PBEsol ΔSCF on r2SCAN geometries gives the (Si_As + Li_i) complex in GaAs (charge 0, atom: Li with 1 Si at 2.46 Å, 3 As at 2.52 Å and 6 Ga at 2.80 to 2.91 Å, part of the defect) (remark: such values missed their lab check, which had only other elements; one k-point can split like atoms by about 0.3 eV; less sure, as charge may have moved towards the hole) a Li 1s core-level binding energy shift relative to substitutional Li on the Ga site in charge state -2 of 2.36 eV.

PBEsol ΔSCF on r2SCAN geometries gives the (Hf_Ga + Li_Ga) complex in monoclinic Ga2O3 (charge -1, on the Ga site with 6 O at 1.94 to 2.07 Å, atom: Li with 6 O at 1.96 to 2.36 Å, part of the defect) (remark: such values missed their lab check, which had only other elements) a Li 1s core-level binding energy shift relative to substitutional Li on the Ga site in charge state -2 of 0.55 eV.

PBEsol ΔSCF on r2SCAN geometries gives the (Al_Ge + Li_i) complex in Ge (at the measured lattice, charge 0, atom: Li with 1 Al at 2.55 Å and 9 Ge at 2.55 to 2.87 Å, part of the defect) (remark: such values missed their lab check, which had only other elements; one k-point can split like atoms by about 0.3 eV) a Li 1s core-level binding energy shift relative to interstitial Li in charge state +1 of -0.35 eV.

r2SCAN ΔSCF predicts that the (Li_Zn + Li_Zn) complex in ZnSe (charge 0, atom: Li with 3 Se at 2.43 to 2.45 Å, part of the defect) (remark: such values missed their lab check, which had only other elements) has a Li 1s core-level binding energy shift relative to substitutional Li on the Zn site in charge state -1 of 1.09 eV, an initial-state contribution to the Li 1s core-level shift relative to substitutional Li on the Zn site in charge state -1 of 0.95 eV and a Li 1s XPS shift due to final-state effects (referenced to lithium substituting for zinc in the -1 charge state) of 0.14 eV.